DFT results

compound; symmetry; case; functional; remark; result
beta-Ga2O3; C2/m; Be on Ga's site next to S on O's site, charge 0, spin 1/2, on the Ga site with 4 O at a mean 1.84 Å and the O site with 3 Ga at a mean 1.91 Å, about Cs symmetry, nucleus: Ga with 5 O at 1.93 to 2.11 Å and 1 S at 2.32 Å, 2.32 Å from the atom with the most spin, mean of 2 alike; PBEsol on HSE06 geometries; this charge is never the stable one; "quadrupole coupling eQVzz/h of ⁶⁹Ga -8.58 MHz; net spin on the atom (in its Voronoi cell) -0.001 electrons"
alpha-GaN; -; (In_Ga–Mg_Ga) defect complex, charge 0, spin 1/2, about C1 symmetry, nucleus: Ga with 4 N at 1.91 to 1.96 Å, 1.91 Å from the atom with the most spin, the highest in isotropic coupling's size of 3 such; HSE06; "may not be the lowest state of this charge; the cell is far too small for this state; sensitive to the k-mesh"; "quadrupole coupling eQVzz/h of ⁶⁹Ga -11.6 MHz; field-gradient asymmetry η 0.26; net spin on the atom (in its Voronoi cell) -0.003 electrons; net s spin on the atom (in its PAW sphere) -0.002 electrons; net p spin on the atom (in its PAW sphere) -0.002 electrons; net d spin on the atom (in its PAW sphere) 0.004 electrons"